Simulation summary

Compound  System  Theory  Remark  Result
amorphous phase of In-Ga-Zn-O with 3:1:1 cation stoichiometry  O atom (neighbours In at 2.07 Å (which has 5 O), In at 2.10 Å (5 O), In at 2.24 Å (6 O), In at 2.33 Å (6 O)), defect-free, quenched sample 1, 1 eV broadening, energy scale calibrated to ZnO's measured peak  r²SCAN with half a core hole  not checked against measurements; a learned potential made the glass  peak cross-section of the O K-edge absorption (1st of 3 peaks) 1.24 Mb; peak cross-section of the O K-edge absorption (2nd of 3 peaks) 0.78 Mb; peak cross-section of the O K-edge absorption (3rd of 3 peaks) 0.66 Mb
a-In-Zn-O (cation ratio In:Zn = 1:3)  O atom (neighbours Zn at 1.98 Å (which has 4 O), Zn at 2.00 Å (4 O), Zn at 2.06 Å (4 O), Zn at 2.09 Å (4 O)), defect-free, quenched sample 1, 1 eV broadening, energy scale calibrated to ZnO's measured peak  r²SCAN with half a core hole  not checked against measurements; a learned potential made the glass  peak cross-section of the O K-edge absorption (1st of 3 peaks) 1.18 Mb; peak cross-section of the O K-edge absorption (2nd of 3 peaks) 0.80 Mb; peak cross-section of the O K-edge absorption (3rd of 3 peaks) 0.52 Mb
amorphous phase of In-Ga-Zn-O with 1:1:4 cation stoichiometry  O atom (neighbours Zn at 1.99 Å (which has 4 O), Zn at 2.01 Å (4 O), Zn at 2.11 Å (4 O), In at 2.18 Å (6 O)), defect-free, quenched sample 4, 1 eV broadening, energy scale calibrated to ZnO's measured peak  r²SCAN with half a core hole  not checked against measurements; a learned potential made the glass  peak cross-section of the O K-edge absorption (1st of 2 peaks) 1.09 Mb; peak cross-section of the O K-edge absorption (2nd of 2 peaks) 0.48 Mb
amorphous phase of In-Ga-Zn-O with 1:1:2 cation stoichiometry  O atom (neighbours Zn at 1.85 Å (which has 3 O), Zn at 2.01 Å (4 O), Zn at 2.02 Å (4 O), In at 2.24 Å (6 O)), defect-free, quenched sample 1, 1 eV broadening, energy scale calibrated to ZnO's measured peak  r²SCAN with a full core hole  not checked against measurements; a learned potential made the glass  peak cross-section of the O K-edge absorption (1st of 3 peaks) 0.96 Mb; peak cross-section of the O K-edge absorption (2nd of 3 peaks) 0.75 Mb; peak cross-section of the O K-edge absorption (3rd of 3 peaks) 0.71 Mb